The (100) face of cubic lead magnesium tungstate in Pa-3, #205 was studied in DFT-r2SCAN (remark: perhaps lowered by a distortion), where its surface energy per unit area equals 0.6 J m⁻².
The (20-21) face of hexagonal ZnBe3V2 in P63/mmc, #194 was studied in DFT-PBEsol, where its surface energy per unit area equals 2.8 J m⁻².
Within r2SCAN+rVV10, the (10-12) face of hexagonal Mo3Al2N6 in P63/mcm, #193 is found to have a surface energy per unit area of 3.1 J m⁻².
Within DFT-r2SCAN, the (11-24) face of hexagonal ZrHfB4 in P6/mmm, #191 is found to have a surface energy per unit area of 3.1 J m⁻².
The (110) face of cubic Ho4Sb3 in I-43d, #220 was studied in r2SCAN+rVV10, where its surface energy per unit area equals 1.2 J m⁻².
Within DFT-r2SCAN, the (101) face of tetragonal AlGaMgSiN4 in I-4, #82 is found to have a surface energy per unit area of 2.8 J m⁻².
Within DFT-PBEsol, the (101) surface of Zr2OsPtSb2 in P-4m2 (remark: may be polar) is found to have a surface energy per unit area of 1.7 J m⁻².
The (210) face of cubic BiKCs2F6 in Fm-3m, #225 was studied in r2SCAN+rVV10, where its surface energy per unit area equals 0.3 J m⁻².
The (11-21) face of hexagonal AlGaSi2As2 in P63mc, #186 was studied in r2SCAN+rVV10 (remark: may be polar), where its surface energy per unit area equals 1.2 J m⁻².
The (110) face of monoclinic Ir8NbLi in Cm, #8 was studied in DFT-r2SCAN, where its surface energy per unit area equals 2.4 J m⁻².
The (10-11) face of hexagonal IrOsRe6 in P-6m2, #187 was studied in DFT-r2SCAN, where its surface energy per unit area equals 3.7 J m⁻².
Within DFT-r2SCAN, the (001) face of orthorhombic TcNb9Hf2 in Pmma, #51 is found to have a surface energy per unit area of 2.0 J m⁻².
Within r2SCAN+rVV10, the (100) face of tetragonal Al2MgTe4 in I-4, #82 is found to have a surface energy per unit area of 0.6 J m⁻².
The (11-20) face of trigonal CdMg2Ag2Te4 in P-3m1, #164 was studied in r2SCAN+rVV10, where its surface energy per unit area equals 0.5 J m⁻².
The (001) face of monoclinic VSn5Mg5LiN12 in Pc, #7 was studied in DFT-r2SCAN, where its surface energy per unit area equals 1.8 J m⁻².
The (321) face of cubic AuCu3O2 in I4132, #214 was studied in r2SCAN+U (remark: may be polar), where its surface energy per unit area equals 0.9 J m⁻².
Within DFT-r2SCAN, the (10-14) face of rhombohedral Bi2SnMg4Ba in R-3m, #166 is found to have a surface energy per unit area of 0.4 J m⁻².
Within r2SCAN+D4, the (0001) face of rhombohedral Ta5C4S2 in R-3m, #166 is found to have a surface energy per unit area of 0.2 J m⁻².
Within r2SCAN+rVV10, the (0001) face of rhombohedral Bi2AgTlSe4 in R-3m, #166 is found to have a surface energy per unit area of 0.3 J m⁻².
Within r2SCAN+rVV10, the (110) face of tetragonal SnThS in P4/nmm, #129 is found to have a surface energy per unit area of 1.1 J m⁻².
Within DFT-r2SCAN, the (100) face of tetragonal Hf2GeO6 in P42/mnm, #136 is found to have a surface energy per unit area of 1.4 J m⁻².
Within DFT-r2SCAN, the (101) face of chalcopyrite copper gallium sulfide is found to have a surface energy per unit area of 0.6 J m⁻².
Within DFT-r2SCAN, the (0001) face of hexagonal TaSnS2 in P63/mmc, #194 is found to have a surface energy per unit area of 0.4 J m⁻².
Within r2SCAN+rVV10, the (11-23) face of trigonal SnGa3KP4 in P3m1, #156 (remark: may be polar) is found to have a surface energy per unit area of 1.0 J m⁻².
Within DFT-r2SCAN, the (20-23) surface of ScHf2N3 in P63mc is found to have a surface energy per unit area of 2.3 J m⁻².
Within DFT-r2SCAN, the (001) surface of BaMn2Ge2 in I4/mmm is found to have a surface energy per unit area of 0.8 J m⁻².
Within DFT-r2SCAN, the (10-12) face of hexagonal InRh2Sc in P63/mmc, #194 is found to have a surface energy per unit area of 1.3 J m⁻².
Within DFT-r2SCAN, the (102) face of tetragonal AuCuZr2Hf2 in P4/mmm, #123 is found to have a surface energy per unit area of 1.9 J m⁻².
Within r2SCAN+rVV10, the (001) face of monoclinic Ti2O6Te in P21/c, #14 is found to have a surface energy per unit area of 0.4 J m⁻².
The (230) surface of CaMg2WN4 in Pmn21 was studied in DFT-r2SCAN, where its surface energy per unit area equals 1.2 J m⁻².
The (0001) surface of WSbI in P63mc was studied in r2SCAN+rVV10 (remark: may be polar), where its surface energy per unit area equals 0.4 J m⁻².
The (10-14) face of rhombohedral Ag3NSeO3 in R3c, #161 was studied in DFT-r2SCAN (remark: may be polar), where its surface energy per unit area equals 0.6 J m⁻².